Calculated properties

Compound; Space group; Functional; Result
Sr2ZnF6; Cmce; r²SCAN; theoretical density 4.68 g/cm^3
NaPrW2O8; C2/m, #12; r²SCAN; cell volume per atom 13.6 Å^3/atom
1T-PdSe2; P-3m1, #164; r²SCAN+rVV10; electronic DOS at the Fermi energy 0.39 per eV per atom
NbFePt6; P4/mmm; r²SCAN; "Nb 4d orbital occupancy per atom 4.1; barycentre of the filled part of the Nb 4d band referenced to the Fermi energy -4.12 eV; Fe 3d orbital occupancy per atom 6.4; barycentre of the filled part of the Fe 3d band referenced to the Fermi energy -4.25 eV; Pt 5d orbital occupancy per atom 9.0; barycentre of the filled part of the Pt 5d band referenced to the Fermi energy -3.94 eV"
NaCeBe2H8; R-3, #148; r²SCAN shifted to the HSE06 gap; "long-wavelength refractive index 1.82; high-frequency dielectric constant 3.33; n(589 nm) 1.86; birefringence Δn at long wavelengths 0.044; Δn(589 nm) 0.055; Abbe value 31"
CuInTeS; I212121, #24; r²SCAN+rVV10; "density of states effective mass for electrons 0.058 mₑ; N_c at 300 K 3.5e+17 cm^-3; ΔE to next CB 1.36 eV; m_h 0.68 mₑ; density-of-states mass m_d* for holes 1.0 mₑ; effective density of states in the valence band at 300 K 2.6e+19 cm^-3"
UPuN2; R-3m, #166; r²SCAN; E_form -1.57 eV atom⁻¹
Fe2Pd5Pt5; C2/m, #12; r²SCAN; cell volume per atom 14.7 Å^3/atom
Ti2PtGa2; P4/mbm, #127; r²SCAN; "σ_abs/V for a small spherical nanoparticle in water at λ = 400–700 nm 12 μm²/μm³; σ_abs/V for a small spherical nanoparticle in water at λ = 700–1350 nm 4.4 μm²/μm³"
NdFe3(BO3)4; R32; r²SCAN+U; "effective mass of conduction electrons within the a–b plane 35 mₑ; c-axis electron effective mass 42 mₑ"
CrNi6Pd; P4/mmm, #123; r²SCAN; "logarithmic volume derivative of the magnetic moment 2.27; K 184 GPa"
Cs2RbK(TeO3)2; P-3m1, #164; r²SCAN; r2SCAN band gap without spin-orbit coupling 3.84 eV